HSE06 ΔSCF on r²SCAN+rVV10 geometries gives a Br atom (in Br2HHfO; bonded to Hf, and to Hf of the surface) of the adsorbed product of the step O-HfBr3* + H2O → O-HfBr2(OH)* + HBr (earlier: HfBr4 binds at O-H and loses Br as HBr) on hydroxyl-covered monoclinic HfO<sub>2</sub>(-111) with OH densities of 2.3 nm⁻² (terminal) and 2.3 nm⁻² (bridging) (coverage 0.76 per nm²) (remark: not checked against measurements; the product may have lower forms) a Br 3d5/2 core-level shift (CLS) from the line of Br bound to Hf in gas-phase HfBr<sub>4</sub> of -2.28 eV.

DFT (PBEsol) gives a random distribution of Sb on the W sublattice of W in Im-3m (12.0 per 100 lattice sites) a shortest Sb–Sb distance of 2.87 angstrom, a shortest Sb–W distance of 2.67 angstrom and a shortest W–W distance of 2.58 angstrom.

r²SCAN ΔSCF predicts that a Ga atom (with a share of the trapped electrons; neighbours O at 1.83, 1.90 and 1.96 Å; nearest metal Ga at 2.41 Å; 2.01 Å from the defect) at an O vacancy (charge 0; the missing O was bonded to 3 Ga; nearest metals Ga at 1.6 Å, Ga at 2.0 Å, Ga at 2.1 Å, In at 3.3 Å and Ga at 3.4 Å) in amorphous In-Ga-O with In:Ga = 1:2 (remark: not checked against measurements; a learned potential made the glass; includes a lasting rearrangement of the glass) has a Ga 2p binding energy relative to the average for gallium in the defect-free film of -0.77 eV.

HSE06 ΔSCF on r²SCAN+rVV10 geometries gives a C atom (bonded to H and 2 C, and to Si of the surface) of intact adsorbed Pt(MeCp)Me3 on clean β-Si<sub>3</sub>N<sub>4</sub>(0001) surface (coverage 0.67 per nm²) (remark: its lab check passed, but had no case like this; the surface is metastable, as it has a lower form; partly dissociated, with a bond stretched by over 18%; at best metastable, as a reacted form is lower) a C 1s core-level binding energy (CLBE, from the surface's pre-adsorption vacuum level, aligned to one measured peak) of 289.89 eV.

HSE06 on r²SCAN geometries gives GaP (F-43m) with C on 3.12% of the P sites (7.7×10²⁰ cm⁻³) (periodic array of neutral dopants, at the undoped r2SCAN lattice, no spin-orbit coupling) (remark: not checked against measurements) an E<sub>V</sub> − E<sub>F</sub> (undoped host with the same number of holes in jellium) of 0.223 eV.

HSE06-D3(BJ)//r²SCAN+rVV10 predicts that the etch step (*Si)SiF3 → *SiF + SiF2(g) (SiF2 leaving; once the site has reacted with 2 HF) on Si(110) surface with each topmost Si atom bonded to one H atom (1.25 nm² cell) (remark: its k-points omit Γ, so the gap may be too wide; may include the relief of strain in an etched pit) has a computed electronic band gap of the thin slab model at the end of the step, including surface states, with any evolved gas removed of 2.53 eV, an E<sub>HOMO</sub> − E<sub>vac</sub> of the slab (after the step, any gaseous product desorbed) of -5.64 eV and a vacuum-aligned lowest unoccupied level of the product slab, free of gaseous products of -3.11 eV.

LC-ωPBE-D3(BJ)/SMD//B3LYP-D4 with no outer waters predicts that the aqueous equilibrium [NbO(OH)3(H2O)2] + C10H16N2O8 ⇌ [NbO(C10H13N2O8)(H2O)] + 4 H2O (ligand, in any protonation state: ethylenediaminetetraacetate) (remark: not checked against measurements, and ωB97M-V/SMD's mean absolute error on binding constants is 9.3 log units) has a log K at 25 °C of 17.6.

hybrid DFT (HSE06) gives the C vacancy near the interface of an Al<sub>2</sub>O<sub>3</sub> layer on 4H-SiC(0001) (4.0 Å into the 4H-SiC from interface 1, the Si face, (0001), of 4H-SiC against Al2O3, at a site bonded to 4 Si) (remark: one site in one model; shallow levels aren't counted) a stable charge state at the VBM of 4H-SiC of 2 e and a stable charge state at the CBM of 4H-SiC of -2 e.

DD-r²SCAN gives Sc on Si's site next to a vacancy of Si in 4H-SiC in P63mc (on the quasi-cubic site of Si and the quasi-cubic site of Si, net spin 2 μB at charge -1 and 3 μB at charge -2, in a metastable form at charge -2) (remark: the same atoms are lower as another defect; the spin is unsure; a lower electronic state was found; the pair isn't bound at some charges; such values missed their lab check) an E<sub>opt</sub> (vertical), electron photoionization to the conduction band from charge -2 of 1.84 eV and a vertical photoluminescence energy for hole capture at charge -2 of 1.67 eV.

PBEsol ΔSCF on r²SCAN+rVV10 geometries gives an O atom (in C4H10AlO; bonded to C and Al) of the adsorbed product of the step O-H* + AlMe2(OiPr) → O-AlMe(OiPr)* + CH4 on Ge(100)-(2×1) with every dimer capped by one OH and one H, the OH groups aligned on one side of the row (coverage 0.78 per nm²) (remark: its lab check passed, but had no case like this; the product may have lower forms) an O 1s core-level binding energy (CLBE, from the surface's pre-adsorption vacuum level, aligned to one measured peak) of 535.17 eV.

r²SCAN+rVV10 predicts that the band of the Co-C stretch of C bonded to Co, O and three Rh (mixed with the skeletal bend at Rh bonded to C, O and 9 Rh; the lower in wavenumber of 2 such; one mode per cell) at the reacting site after the step CoCp(CO)2 → Co(C5H5)(CO)* + CO* on clean Rh(111) (1.0 nm² cell) (remark: such values missed their lab check in r2SCAN+rVV10; the product may have lower forms) has a harmonic normal-mode frequency of 466 1/cm and a harmonic band position after H → D exchange of 465 1/cm.

r²SCAN+rVV10 + spin-orbit coupling gives Zr on S's site in free-standing monolayer 2H-WS2 (remark: such values missed their lab check) a (0/+) donor level above the valence band of -0.06 eV, a (0/+) donor level below the conduction band of 1.77 eV and a (+1/0) charge transition level relative to the vacuum level of -5.79 eV.

RPBE//r²SCAN+rVV10 predicts that the reaction Y(OCH3)* + 2 F* → Y vacancy + YF2(OCH3)(g) at a top Y atom (originally bonded to 3 O and 3 F) on F-terminated bixbyite Y<sub>2</sub>O<sub>3</sub>(111) (3.1 F nm⁻²) (1.94 nm² cell) (remark: not checked against measurements) has a desorption energy of the volatile etch product of 5.95 eV.

r²SCAN+rVV10 gives Ti at the coincidence interface of Mo(110) with two sheets of graphene (substituting on the most compressed Mo site, one solute atom per 1.12 nm², matched at 16:22 surface cells, rotated by 6.2°, graphene strained by -0.1% and -2.6%) (remark: not checked against measurements; an idealized interface, with no sites tried inside the graphene) an impurity segregation energy with respect to the substitutional position in bulk Mo (negative = attractive) of -0.54 eV.

HSE06//r²SCAN+rVV10 gives the removal of one surface atom as GeH(g) on Si0.5Ge0.5(100)-(2×1), with one H on each dimer atom, after adsorbing 13.1 O per nm² (1.23 nm² cell) (remark: not checked against measurements; a rebuilt layer, which a real surface needn't reach; an upper bound; one random arrangement of the alloy) a minimum removal energy over the sites sampled, any ligands coming from the surface of 2.92 eV.

ωB97M-V/SMD//B3LYP-D4 predicts that the aqueous-phase reaction of OH⁻ and N(CH<sub>3</sub>)<sub>4</sub>⁺ with the silicon cluster model SiH<sub>2</sub>(OH)-SiH<sub>3</sub> that breaks the Si–Si bond (3 further explicit waters, etchant at 1 mol/L, its parts already together, associative path) (remark: this method missed its lab check) has a Gibbs free energy of the reactant complex relative to the separated reactants at 25 °C of -22.4 kJ/mol, a first transition-state free energy referenced to the reactants at infinite separation (silicon–oxygen bond formation, 25 °C) of 30.7 kJ/mol, a relative Gibbs energy of intermediate 1 (adduct, 25 °C, separated reactants = 0) of -0.2 kJ/mol, a free energy of the second transition state (Si–Si bond breaking) with respect to the isolated reactants at 25 °C of 11.1 kJ/mol, a ΔG of the second intermediate vs. separated reactants (bond broken, new group bound to the center, 25 °C) of -20.6 kJ/mol and a Gibbs energy ΔG of transition state 3 (hydrogen transfer step) with respect to infinitely separated reactants at 25 °C of -20.0 kJ/mol.